{"formula": "(105)-oriented tetragonal La2InO2 surface", "sg": "I4/mmm", "xc": "DFT (PBEsol)", "work function Φ [eV]": 2.7}
{"formula": "(111)-oriented orthorhombic ordered Ta0.5Nb0.5O2 surface", "sg": "Cmmm", "xc": "r2SCAN meta-GGA", "work function Φ [eV]": 4.1}
{"formula": "(10-1)-oriented monoclinic ScHf3S6 surface", "sg": "C2/m", "xc": "r²SCAN+rVV10", "work function Φ [eV]": 3.9}
{"formula": "(10-10)-oriented hexagonal TaMn2 surface", "sg": "P6_3/mmc", "xc": "r2SCAN meta-GGA", "work function Φ [eV]": 4.2}
{"formula": "(001)-oriented monoclinic CdC6H6O6N2·5H2O surface", "sg": "C2/c", "xc": "r²SCAN+rVV10", "work function Φ [eV]": 5.1}
{"formula": "(21-30)-oriented hexagonal Ti2Ni3Be surface", "sg": "P6_3/mmc", "xc": "r2SCAN meta-GGA", "work function Φ [eV]": 4.1}
{"formula": "(021)-oriented orthorhombic ScRhZn surface", "sg": "Cmcm", "xc": "r2SCAN meta-GGA", "work function Φ [eV]": 3.4}
{"formula": "(10-12)-oriented hexagonal InZr3N2 surface", "sg": "P6_3/mmc", "xc": "r2SCAN meta-GGA", "work function Φ [eV]": 3.3}